compound & space group & functional & me* [m_e] & measured \\
\hline
SrNa₂TeI₂ & #129 & r2SCAN+rVV10 & 0.39 & - \\
SrSi₄O₉ & #46 & HSE06 with spin-orbit coupling where it matters, over all directions & 0.51 & - \\
BaGa4Se7 & Pc & r2SCAN+rVV10, without spin-orbit coupling, over all directions & 0.24 & - \\
rock-salt SrO & Fm-3m & r²SCAN & 0.52 & electron mass = 0.77 m_e (polaron, Hall mobility) \\
MgCuLiSiS₄ & #4 & r2SCAN, without spin-orbit coupling, over all directions & 0.58 & - \\
Be2GaPN4 & Pnma & HSE06 with spin-orbit coupling where it matters, over all directions & 0.44 & - \\
Al₃ScCaO₇ & #9 & HSE06 with spin-orbit coupling where it matters, over all directions & 0.49 & - \\
Mg2C3 & C2/m & r2SCAN, without spin-orbit coupling, over all directions & 0.36 & - \\
rocksalt aluminum nitride & - & r2SCAN+rVV10 & 0.43 & - \\
cadmium metagermanate ilmenite & #148 & HSE06 with spin-orbit coupling where it matters, over all directions & 0.25 & - \\
SnHfBa₂O₆ & #225 & HSE06 with spin-orbit coupling where it matters, over all directions & 0.37 & - \\
B3 beryllium telluride & - & r2SCAN+rVV10 & 0.37 & - \\